LAK predicts that K2LiAg3V2O8 in #81 (remark: doubtful: it includes the strain energy of another functional's geometry) has an energy of mixing from KAg2VO4 and KLi2VO4 in the I-42m structure of 2.995 meV/atom.